Calculations on the reaction MoO2Br2* → MoOBr2* + O* on Si-terminated Mo3Si(110) precovered with 17.7 Mo per nm² (1.35 nm² cell) with harmonic transition-state theory on optB88-vdW//rev-vdW-DF2 (remark: the same calculation in rev-vdW-DF2 missed its lab check on clean surfaces' barriers; the barrier may be too high, as the path starts above the reactants' lowest state; may be too fast, as any rise to the separated fragments isn't counted) yield a reactive sticking coefficient at 300 °C (log10) of 0.0.
Calculations on an O atom (bonded to 4 In at 2.15 to 2.30 Å) in amorphous In-Ga-O with In:Ga = 1:1 (quenched structure 7, no defects) with HSE06 on r2SCAN geometries (remark: such values missed their lab check; a learned potential made the glass) yield a ¹⁷O QCC (C_Q) of 2.90 MHz.
Calculations on interstitial Cl near the interface of amorphous HfO2 on amorphous InGaZn4O7 (3.2 Å into the amorphous InGaZn4O7 from interface 2, bonded to 3 Hf + 1 In + 1 Zn at charge +3, bonded to 2 Zn at charge -1) with HSE (remark: one site in one model) yield a net spin polarization N↑ − N↓ in charge state 0 of 1 Bohr magnetons, a distance from the Cl atom to its nearest bonded neighbor, Zn, in the 0 charge state of 2.317 Å, an IAO charge on the chlorine atom (q = 0) of -0.48 e and a Hirshfeld spin population of the most spin-polarized atom, O, charge state 0 of 0.74 Bohr magnetons.
Calculations on S at the O position in tetragonal rutile SnO₂ (net magnetization 0 μB (q = +2), 1 μB (q = +1), metastable geometry for q = +2) with DD-r2SCAN (remark: one charge is never the lowest (negative U)) yield a ΔQ (+2/+1) of 7.10 amu^½ Å and a maximum atomic displacement between charge states +2 and +1 of 0.77 Å.
With HISS, we obtain for V_O + H near the interface of a-HfO₂ on a-Al₂O₃ (0.1 Å from interface 1 on the amorphous Al₂O₃ side) (remark: one site in one model; a lower structure may be missing; the passivant doesn't stay bonded at the defect; its depth differs with its charge; not checked against measurements) a passivation reaction energy at the midgap Fermi level of amorphous HfO₂, chemical potential set by H₂ molecules (negative if exothermic) of -0.74 eV.
Calculations on a short-circuited W(110)/wurtzite Al₀.₆₇Sc₀.₃₃N(0001)/W(110) capacitor (8 cation planes thick, ordered alloy with zigzag chains of the rarer cation, bcc W strained to fit the film, abrupt single-domain model, with 1/3 N added for each outermost cation at its top interface) with PBEsol on r2SCAN+rVV10 geometries (remark: not checked against measurements) yield a difference in electron barrier height averaged over both contacts (upward minus downward polarisation) of -0.07 eV and an energy difference between polarization states (up minus down) of -0.72 J m-2.
With TASK, we obtain for a vacant arsenic site near the boundary between the HfO₂ overlayer and gallium-terminated GaAs(001) (depth 7.6 Å into GaAs from interface 1 (top cation-terminated GaAs(001)/HfO₂ interface), bonded to 4 Ga) (remark: one site in one model; the defect moves or rebonds away from this site; the same calculation in HSE06 missed its lab check) an energy of the -1/-3 transition level relative to the valence-band edge of GaAs of 1.12 eV.
With optB88-vdW on rev-vdW-DF2 geometries, we obtain for an ordered monolayer of the thiol C10H5F17S (R-SH → RS* + ½ H2, R = 1H,1H,2H,2H-perfluorodecyl) on clean Pt(111) (1-molecule cell, 3 molecules/nm²) (remark: not checked against measurements) a ΔE_rxn per molecule (vs uncoated surface + gas, negative if favourable) of -2.59 eV.
Calculations on the reaction Si-H* + Sn(iPr)(NMe2)3 → Si-Sn(iPr)(NMe2)2* + HNMe2 (ligand exchange on a hydrogen-ended surface) on Si(100)-(2×1), with one H on each dimer atom (1.18 nm² cell) with r2SCAN+rVV10 (remark: not checked against measurements; includes a rearrangement after desorption) yield an overall barrier height including desorption, max(E_j − E_i) over all states i and later states j of 0.34 eV.
Calculations on an In atom (neighbours O at 2.07, 2.09 and 2.12 Å; nearest metal Ga at 3.09 Å; 2.63 Å from the defect) with the most spin in its sphere at an O vacancy holding one H (charge 0; as H on metal; the missing O was bonded to 1 In and 2 Ga; nearest metals Ga at 1.8 Å, Ga at 2.0 Å, In at 2.5 Å, In at 2.6 Å and Ga at 3.5 Å) in amorphous In-Ga-Zn-O (In:Ga:Zn = 2:3:1) with r²SCAN (remark: not checked against measurements; a learned potential made the glass; it may ionize in a larger cell; this method's Ga and In couplings were 30 to 70% too small in two measured radicals; the isotropic part lacks core polarization; this form is never the stable one in HSE06) yield an isotropic ¹¹⁵In HFCC of 4943 MHz, a ¹¹⁵In hyperfine interaction along the principal axis of weakest coupling of 4893 MHz, a ¹¹⁵In hyperfine coupling tensor principal component (intermediate in magnitude) of 4894 MHz and a principal ¹¹⁵In hyperfine coupling constant of greatest magnitude of 5044 MHz.
With r2SCAN-D4 on a saddle from the learned potential OrbMol-v2, we obtain for the gas-phase reaction MoO2(acac)2 + C6H5OH → MoO2(OC6H5)(acac) + Hacac (second reactant: a molecular model of a phenolic hydroxyl; surface modeled: an oxidised carbon mask, or a resist; Hacac: acetylacetone (enol), acac: acetylacetonate) (remark: not checked against measurements; DFT didn't confirm this saddle) a singlet transition-state energy without ZPE relative to the free reactants of -9.9 kJ mol⁻¹.
Calculations on vacancy-assisted Os migration in Al₃Sc [Pm3̄m] (at an Al lattice site with a paired Al vacancy, rich limits bounded by the pure elements or by spontaneously forming vacancies, no competing compounds included) with optB86b-vdW on r2SCAN geometries (remark: the same calculation in r2SCAN missed its lab check; diffusion in real samples may be far faster) yield a Q with thermal equilibrium vacancies (Al-rich limit) of 3.65 eV and a Q with thermal equilibrium vacancies (Sc-rich limit) of 3.01 eV.